According to r²SCAN+D3(BJ), cubic LiZnAuSn [F-43m, No. 216] has a density of electronic states g(E) within roughly 0.2 eV on either side of the Fermi level of 0.208 states/eV per atom.
At the SCAN level, orthorhombic HfZrW2Mo2 [Imm2, No. 44] shows a density of electronic states g(E) within roughly 0.2 eV on either side of the Fermi level of 0.467 states/eV per atom.
At the DFT (PBE) level, cubic TiAgAl2 [Fm-3m, No. 225] shows a density of electronic states g(E) within roughly 0.2 eV on either side of the Fermi level of 0.864 states/eV per atom, a ⟨v_F⟩ of 2.884 10⁵ m/s, a degree of spin polarisation around E_F of 32.31 %, a G_Hill of 19.52 GPa, an aggregate Young's modulus Y (VRH) of 54.78 GPa and an elastic stiffness c11 of 101.4 GPa.
At the DFT (PBE) level, trigonal GeSn2 [P-3m1, No. 164] (P = 1.5 GPa) shows a density of electronic states g(E) within roughly 0.2 eV on either side of the Fermi level of 0.094 states/eV per atom.
At the RPBE level, RhNiAl2 [P4/mmm] shows a density of electronic states g(E) within roughly 0.2 eV on either side of the Fermi level of 0.439 states/eV per atom and a ⟨v_F⟩ of 4.632 10⁵ m/s.
At the DFT (LDA) level, YFe2Si2 [I4/mmm] (+2% biaxial strain in the (001) plane, other dimensions held) shows a density of electronic states g(E) within roughly 0.2 eV on either side of the Fermi level of 0.859 states/eV per atom.
According to DFT (PBEsol), tetragonal NaLaMn2O6 [P4/mmm, No. 123] (ferromagnetic order) (remark: doubtful) has a density of electronic states g(E) within roughly 0.2 eV on either side of the Fermi level of 0.172 states/eV per atom and a degree of spin polarisation around E_F of 98.53 %.
At the DFT (LDA) level, trigonal WSiC2 [P3m1, No. 156] shows a density of electronic states g(E) within roughly 0.2 eV on either side of the Fermi level of 0.264 states/eV per atom and a ⟨v_F⟩ of 4.638 10⁵ m/s.